{"compound": "amorphous indium gallium zinc oxide with an atomic ratio of In:Ga:Zn = 3:2:1", "system": "O atom (bonded to 2 In, 1 Ga and 1 Zn; 2.76 Å from the defect) at an O vacancy holding one H (charge -1; as H on metal; the missing O was bonded to 1 In, 1 Ga and 1 Zn; nearest metals In at 1.9 Å, Ga at 2.0 Å, Zn at 2.4 Å, In at 2.5 Å and Ga at 3.0 Å)", "method": "r2SCAN", "remark": "not checked against measurements; a learned potential made the glass; it may ionize in a larger cell; metals trap two of the electrons, and in HSE06 such forms are almost never as stable as charge +1; includes a lasting rearrangement of the glass; without the cell's charged background, about 0.2 eV higher per unit of positive charge; with the core hole its sign may differ", "O 1s binding energy shift in the initial-state approximation, relative to the O mean in the pristine film [eV]": 0.31, "O 1s binding energy shift in the initial-state approximation, relative to the same atom without the defect [eV]": 0.29}
{"compound": "reaction MoCp2Cl* + AlH3Cl* → MoHCp2Cl* + AlH2Cl* on Mo(110)", "method": "RPBE//rev-vdW-DF2", "remark": "this method puts whole depositions too far uphill; an adsorbate's ring lies on the surface, and has nearly left its metal; a bond is so stretched that an adsorbate may be little more than its pieces", "reaction energy with each species adsorbed separately [eV]": -0.49}
{"compound": "amorphous oxide of In and Zn in the atomic ratio 2:1", "system": "In atom (bonded to 5 O; 2.87 Å from the defect) at interstitial H (charge +1; as a hydroxyl; nearest metals Zn at 2.4 Å, Zn at 2.6 Å, In at 2.7 Å, In at 2.9 Å and In at 2.9 Å)", "method": "r2SCAN", "remark": "not checked against measurements; a learned potential made the glass; without the cell's charged background, about 0.2 eV higher per unit of positive charge; with the core hole its sign may differ", "In 1s binding energy shift in the initial-state approximation, relative to the In mean in the pristine film [eV]": 0.12, "In 1s binding energy shift in the initial-state approximation, relative to the same atom without the defect [eV]": 0.02}
{"compound": "InAl3As4", "space_group": "P-43m", "system": "Ba on In's site, an ordered alloy, with the pure elements as reservoirs", "method": "HSE06", "remark": "not checked against measurements", "midgap formation energy [eV]": 1.31, "lowest-formation-energy charge state at midgap [e]": -1, "defect formation energy at the valence band maximum (q = +2) [eV]": 1.06, "defect formation energy at the valence band maximum (q = +1) [eV]": 1.13, "defect formation energy at the valence band maximum (q = 0) [eV]": 1.53, "defect formation energy at the valence band maximum (q = -1) [eV]": 2.39}
{"compound": "hydroxylated α-Al2O3(0001), with 15.3 bridging OH per nm²", "system": "reaction O-H* + (O)2Ta(NMe2)3* → (O)3Ta(NMe2)2* + HNMe2 (later ligand exchange; following O-H* + Ta(NMe2)5 → O-Ta(NMe2)4* + HNMe2 and then O-H* + O-Ta(NMe2)4* → (O)2Ta(NMe2)3* + HNMe2; the grafted Ta is bonded to two O and one OH of the surface), 1.37 nm² cell", "method": "r2SCAN+rVV10", "vacuum-aligned highest occupied eigenvalue of the initial slab [eV]": -4.57, "energy of the slab's lowest unoccupied state relative to the vacuum level before reaction [eV]": -1.33, "change in outward dipole moment per cell from the initial surface to the transition state [e Å]": 0.28}
{"compound": "reaction SiH₃Cl* → SiH₃* + Cl* on Co/Si-terminated CoSi(100) precovered with 8.5 Cl per nm²", "system": "in-plane cell area 1.17 nm²", "method": "harmonic transition-state theory on rev-vdW-DF2", "remark": "this method missed its lab check on clean surfaces' barriers; the surface itself rearranges; the layer rearranges into a higher form than its reference, and a lower one may exist; the saddle has no imaginary mode on a rigid slab", "log10 of the site-normalized backward rate constant in s⁻¹ at unit coverages, 300 °C": -3.7}
{"compound": "amorphous oxide of In and Ga in the atomic ratio 2:1", "system": "O atom (neighbours Ga at 1.90 Å (which has 4 O), Ga at 1.90 Å (4 O), In at 2.08 Å (6 O); 2.56 Å from the defect) at an O vacancy holding one H (charge -1; as H on metal; the missing O was bonded to 1 In and 2 Ga; nearest metals Ga at 1.8 Å, Ga at 2.0 Å, In at 2.4 Å, Ga at 2.8 Å and In at 3.1 Å)", "method": "LAK ΔSCF on r2SCAN geometries", "remark": "not checked against measurements; a learned potential made the glass; it may ionize in a larger cell; metals trap two of the electrons, and in HSE06 such forms are almost never as stable as charge +1; without the cell's charged background, about 0.2 eV higher per unit of positive charge", "O 1s binding energy relative to the average for oxygen in the defect-free film [eV]": 0.07}
{"compound": "bare zinc-blende ZnS(110)", "system": "Si atom (bonded to 3 C and Cl) of intact adsorbed SiMe3Cl, θ = 0.82 nm⁻²", "method": "r2SCAN+rVV10", "length of the shortest silicon–carbon bond [Å]": 1.85, "maximum bond distance r_max(Si–C) [Å]": 1.86, "silicon–chlorine bond length [Å]": 2.13, "height z (z = 0 at the top heavy atom of the adsorbate-free surface) [Å]": 3.0}
{"compound": "amorphous-phase GeSe₂", "system": "reaction Se-Se + HBr → Se-Br + H-Se of one molecule with one Se-Se bond, at one 2.41 Å bond picked for a low transition state, with the attacked Se bonded to 1 Ge and 1 Se, and the leaving Se to 1 Ge and 1 Se at an angle of 86° to the bond, with the molecule beside it, before it reacts", "method": "r2SCAN+rVV10", "remark": "a learned potential made the glass", "Bader effective charge of the Se being attacked [e]": -0.22, "leaving Se Bader charge [e]": -0.33, "q_Bader(Br of the molecule) [e]": -0.28, "Bader charge on the transferred H atom [e]": 0.18}
{"compound": "a free-standing (001) film of 6 cation layers cut from polar orthorhombic (Pca21) ZrO2", "system": "polar axis c, 1×2 cell, with 2 × (OH⁻ added on the positive face and H⁺ added on the negative face), doped with 2 Lu for Zr and 1 O vacancy per 53 Å² cell, dopants in the outermost cation layer at the polarization's positive face", "method": "r2SCAN on r2SCAN+rVV10 geometries", "remark": "not checked against measurements; sensitive to the arrangement of H", "change in vacuum-level discontinuity on dopant incorporation (surface with positive polarization charge minus surface with negative polarization charge) [eV]": 0.59}
{"compound": "cyclic adsorbate cyclo[CH(CH₃)CH₂N(CH₃)₂SiO] on a Ni(111) slab", "method": "RPBE//rev-vdW-DF2", "remark": "the same calculation in rev-vdW-DF2 missed its lab check", "E_f vs. CH₄(g), NH₃(g), SiH₄(g), H₂O(g) and H₂(g) [eV]": 4.16}
{"compound": "cyclo[CH(SiI₃)CHCHCHCH](ads) → Cp(ads) + SiI₃(ads) on Si-terminated ZrSi₂(021), axes c < a < b", "method": "harmonic transition-state theory on RPBE//rev-vdW-DF2", "log10 of the forward rate constant in s⁻¹ at 200 °C": 1.7, "log10 of the forward rate constant in s⁻¹ at 300 °C": 3.9, "log10 of the forward rate constant in s⁻¹ at 400 °C": 5.5, "log10 of the site-normalized backward rate constant in s⁻¹ at unit coverages, 300 °C": -0.8, "log10 γ at 300 °C, γ = reaction probability per gas-surface collision": -16.6}
{"compound": "diamond cubic Si", "space_group": "Fd3̄m, #227", "system": "Te-vacancy complex (TeSi–VSi), ground-state configuration in each charge state", "method": "HSE06", "relaxation volume for q = +1, EF at the VBM [Å³]": -5.2, "relaxation volume (charge state +1, electron reservoir at the CBM) [Å³]": -8.1, "lowest (most negative or least positive) strain derivative of the formation energy among defect orientations, (001) biaxial tension, charge state +1, Fermi level at the valence band maximum [meV/%]": -17, "biaxial strain coefficient of the defect formation energy ((001) plane, tensile positive), highest value over all orientations, charge state +1, Fermi energy at the valence-band edge [meV/%]": 155, "lowest slope of formation energy vs. tensile strain among defect orientations, uniaxial stress along [110], charge +1, Fermi level at the valence band maximum [meV/%]": -26, "maximum strain derivative of the defect formation energy over orientations, uniaxial tension along [110], charge state +1, Fermi level at the VBM [meV/%]": 171}
{"compound": "α-cristobalite SiO₂(101) surface with 4.9 single silanol groups per nm²", "system": "band of the antisymmetric Si-C stretch of CH3 bonded to Si (mixed with the rock of CH3 bonded to Si; one mode per cell) at the reacting site before the step O-SiMe3* + ZnEt2 → O-ZnEt* + SiMe3Et (earlier: SiMe3(NMe2) binds at O-H and loses NMe2 as HNMe2), in-plane cell area of 1.6 nm²", "method": "r2SCAN+rVV10", "average length of the bonds undergoing the stretching vibration [Å]": 1.860, "k∥ (Cartesian, interatomic, along the bond) [eV/Å²]": 15.3}
{"compound": "amorphous-phase TiO₂", "system": "reaction Ti-O + CH3OH → Ti-OCH3 + H-O of one molecule with one Ti-O bond, attack on the Ti of an TiO5 unit at one 2.08 Å bond chosen for a low saddle point, leaving O shared by 2 Ti with a bridging angle of 143°", "method": "r2SCAN+rVV10", "remark": "barely checked against measurements; a learned potential made the glass; other bonds change too; probably about 0.2 eV too low, to judge by coupled cluster on molecules; the search is unsure in glasses with a metal; the attacked bond doesn't fully break", "transition-state energy relative to the gas-phase molecule and pristine glass [eV]": 0.05, "activation barrier ΔE‡ referenced to the molecule's most stable precursor state at the bond [eV]": 0.21}
{"compound": "adsorbate-free Ru(0001)", "system": "C atom (bonded to 3 H and C) of intact adsorbed Si(nPr)(OMe)3, θ = 0.63 nm⁻²", "method": "RPBE ΔSCF on r2SCAN+rVV10 geometries", "remark": "its lab check passed, but had no case like this", "BE(C 1s) relative to the Fermi edge with single-line experimental calibration [eV]": 284.53}
{"compound": "monoclinic HfO₂", "system": "Si-Sn pair (SiHf–SnHf), ground-state configuration in each charge state", "method": "DD-r2SCAN", "remark": "its two charges lie on unlike sites or axes; not checked against measurements", "E(0/-2) - E_VBM [eV]": 4.87, "linear pressure coefficient of ε(0/-2) − E_VBM [meV/GPa]": 41, "shift per unit pressure of the (0/-2) trap depth measured from the conduction band edge, EC − ET [meV/GPa]": -33}
{"compound": "gas-phase conversion of NbH₂F₃ to NbH₃F₂ via protonolysis by H₂ with release of HF", "method": "ωB97X-D3(BJ)", "ΔS of reaction at 1 bar and 298 K [J/(mol K)]": 22.5, "ZPE correction to ΔH_rxn [kJ/mol]": 8.9}
{"compound": "reaction Si3H8* → SiH3SiH2SiH2* + H* on Si-terminated CoSi2(111) precovered with 2.7 Me-amd per nm²", "system": "1.49 nm² cell, Me-amd: N,N'-dimethylacetamidinate", "method": "rev-vdW-DF2", "remark": "this method missed its lab check on clean surfaces' barriers; the layer has a lower arrangement that the search missed", "forward activation barrier from the adsorbed reactant [eV]": 0.74, "ETS − E(gas-phase reactant) [eV]": 0.23}
{"compound": "amorphous In-Ga-Zn oxide (In:Ga:Zn = 1:4:1)", "system": "O atom (bonded to 2 Ga and 1 Zn; 2.96 Å from the defect) at an O vacancy holding one H (charge -1; as H on metal; the missing O was bonded to 2 Ga and 1 Zn; nearest metals Zn at 1.6 Å, Ga at 1.7 Å, Ga at 1.9 Å, Ga at 3.2 Å and Ga at 3.2 Å)", "method": "r2SCAN", "remark": "such values missed their lab check; a learned potential made the glass; metals trap two of the electrons, and in HSE06 such forms are almost never as stable as charge +1", "oxygen-17 quadrupolar coupling C_Q [MHz]": 4.92, "EFG asymmetry parameter η": 0.31}
{"compound": "4H-SiC (P63mc) with Mn on 2.78% of the Si sites (1.3×10²¹ cm⁻³)", "system": "periodic array of neutral dopants, site beside 4 C (quasi-cubic), at the undoped r2SCAN lattice, site symmetry 3m, no spin-orbit coupling", "method": "LAK on r2SCAN geometries", "remark": "not checked against measurements", "calculated Eg (undoped host) [eV]": 3.008}
{"compound": "H₂O* → OH* + H* on EtCp-precovered Ir(111) (1.9 EtCp/nm²)", "system": "in-plane cell area 1.61 nm²", "method": "rev-vdW-DF2", "remark": "this method missed its lab check on clean surfaces' barriers", "forward activation barrier from the adsorbed reactant [eV]": 0.71, "transition-state energy relative to the separately adsorbed products [eV]": 0.43, "ETS − E(gas-phase reactant) [eV]": 0.22}
{"compound": "amorphous-phase HfAl₂O₅", "system": "reaction Al-O + HCl → Al-Cl + H-O of one molecule with one Al-O bond, lowest identified by screening such bonds", "method": "PBE0-D3(BJ) on r2SCAN+rVV10 geometries", "remark": "the same calculation in r2SCAN+rVV10 missed its lab check on reaction energies; a learned potential made the glass; the search is unsure in glasses with a metal; includes a lasting rearrangement of the glass", "E(product) − E(empty glass) − E(free molecule) [eV]": -0.59}
{"compound": "gas-phase reaction Nb((CH₃)₃CN)(N(CH₃)₂)3 + N₂H₄ → Nb((CH₃)₃CNH)(N(CH₃)₂)3(NH₂NH)", "method": "r2SCAN-D4//ωB97X-D3(BJ)", "remark": "not checked against measurements", "enthalpic barrier at 298 K from infinitely separated reactants along the singlet reaction path [kJ/mol]": 52.8}